Calculations on BaPtSi (space group P2_1/c, no. 14) with DFT-r2SCAN yield a field gradient Vzz (Pt) of 37.6 ×10²¹ V/m² and a field gradient's asymmetry (Pt) of 0.26. With DFT-r2SCAN, we obtain for Ba2AuGe (space group Cmcm) a field gradient Vzz (Au) of 9.67 ×10²¹ V/m², a field gradient's asymmetry (Au) of 0.36, a quadrupole coupling size (Au) of 128 MHz and a highest NQR line (Au) of 65.4 MHz. With DFT-r2SCAN, we obtain for La2NiPt4Si3 (space group P-4m2, no. 115) a field gradient Vzz (Ni) of 0.21 ×10²¹ V/m². Calculations on Al4Au2Sc3 (space group C2/m, no. 12) with DFT-r2SCAN yield a field gradient Vzz (Au) of 27.8 ×10²¹ V/m², a field gradient's asymmetry (Au) of 0.27, a quadrupole coupling size (Au) of 367 MHz and a highest NQR line (Au) of 186 MHz. With r2SCAN+rVV10, we obtain for RbGdHgS3 (space group Cmcm) a field gradient Vzz (Hg) of -25.9 ×10²¹ V/m², a field gradient's asymmetry (Hg) of 0.24, a quadrupole coupling size (Hg) of 242 MHz and a highest NQR line (Hg) of 122 MHz. With r2SCAN+rVV10, we obtain for PtTa2Te6 (space group C2/m, no. 12) a field gradient Vzz (Pt) of -3.89 ×10²¹ V/m² and a field gradient's asymmetry (Pt) of 0.68. With DFT-r2SCAN, we obtain for EuGe2Ir2 (space group I4/mmm, no. 139) a field gradient Vzz (Ir) of 0.91 ×10²¹ V/m² and a field gradient's asymmetry (Ir) of 0.00. Calculations on ZnIrTaO6 (space group P42nm) with DFT-r2SCAN yield a field gradient Vzz (Ir) of 22.7 ×10²¹ V/m² and a field gradient's asymmetry (Ir) of 0.15. Calculations on CrFe2Pt (space group I4/mmm, no. 139) with DFT-r2SCAN yield a field gradient Vzz (Pt) of -18.0 ×10²¹ V/m² and a field gradient's asymmetry (Pt) of 0.00. With DFT-r2SCAN, we obtain for Au2LaSn2 (space group I4/mmm, no. 139) a field gradient Vzz (Au) of -17.8 ×10²¹ V/m² and a field gradient's asymmetry (Au) of 0.00. With DFT-r2SCAN, we obtain for Ag3AuGa4Sr2 (space group P-4m2, no. 115) a field gradient Vzz (Au) of 5.92 ×10²¹ V/m² and a field gradient's asymmetry (Au) of 0.00. With DFT-r2SCAN, we obtain for Ta2Mn3Ir (space group R-3m) a field gradient Vzz (Ir) of -7.01 ×10²¹ V/m², a field gradient's asymmetry (Ir) of 0.11, a quadrupole coupling size (Ir) of 138 MHz and a highest NQR line (Ir) of 69.3 MHz. Calculations on Fe5Pd5Pt2 (space group C2/m, no. 12) with DFT-r2SCAN yield a field gradient Vzz (Pt) of 7.57 ×10²¹ V/m² and a field gradient's asymmetry (Pt) of 0.77. Calculations on BaGeHgS4 (space group Ama2, no. 40) with r2SCAN+rVV10 yield a field gradient Vzz (Hg) of -28.9 ×10²¹ V/m² and a field gradient's asymmetry (Hg) of 0.49. Calculations on IrNb3O24P6 (space group R3, no. 146) with DFT-r2SCAN yield a field gradient Vzz (Ir) of -0.22 ×10²¹ V/m², a field gradient's asymmetry (Ir) of 0.00, a quadrupole coupling size (Ir) of 4.40 MHz and a highest NQR line (Ir) of 2.20 MHz. Calculations on CoCuPtTi (space group Pmmm, no. 47) with DFT-r2SCAN yield a field gradient Vzz (Pt) of 15.7 ×10²¹ V/m², a field gradient's asymmetry (Pt) of 0.30 and a field gradient's asymmetry (Cu) of 0.47.